Formula; Space group; Case; Theory; Remark; Result; measured
Y2O3; Ia-3; with the lattice vectors of In2O3; PBEsol; -; theoretical band gap 4.52 eV; unstrained Y2O3 (Ia-3): band gap = 5.8 eV
ordered PtS0.75Se1.25; P3m1; applied [0001]–[1-100] shear of +4.5%; MS2; -; density of states within about 0.4 eV of the Fermi level 0.161 states/eV per atom; -
SrMn2As2; P-3m1; +1% biaxial strain in the (0001) plane; LDA; not the ground state; net magnetic moment 0.88 μB per atom; -
MoS2; -; sheet, -1.6% biaxial strain in its plane; SevenNet-l3i5 (machine-learned potential); -; lowest optical phonon at the zone centre (negative if imaginary) 246.7 cm⁻¹; -
orthorhombic PtSi; -; (001) in-plane biaxial strain of -3.6%, no out-of-plane cell relaxation; PET-OMat-S (machine-learned potential); -; "energy relative to the unstrained cell 55.38 meV/atom; mean in-plane stress, positive in tension -17.36 GPa"; -
BaPbTi2O6; I4mm; -; r²SCAN; -; theoretical band gap 2.55 eV; -
MgZrBi2; R-3m; -; rSCAN; -; "density of states within about 0.2 eV of the Fermi level 0.341 states/eV per atom; mean Fermi velocity 5.287 10⁵ m/s"; -
InAl2Sb3; I-4m2; -; GW (G₀W₀@PBEsol); -; theoretical smallest direct gap 1.443 eV; -